Computed values

[r²SCAN] amorphous InGaZnO4, O atom (of a hydroxyl; neighbours Zn at 2.04 Å (which has 4 O), In at 2.29 Å (6 O), In at 2.45 Å (6 O); H at 0.986 Å; 0.99 Å from the defect) at interstitial H (charge -1; as a hydroxyl; nearest metals Zn at 2.4 Å, Ga at 2.7 Å, In at 2.8 Å, In at 2.9 Å and Zn at 3.3 Å) (remark: not checked against measurements; a learned potential made the glass; metals trap two of the electrons, and in HSE06 such forms are almost never as stable as charge +1; includes a lasting rearrangement of the glass; without the cell's charged background, about 0.2 eV higher per unit of positive charge; with the core hole its sign may differ): initial-state ΔBE(O 1s) vs. the O mean in the defect-free film = 0.30 eV, initial-state O 1s core-level binding energy shift relative to the same atom in the defect-free structure = 0.96 eV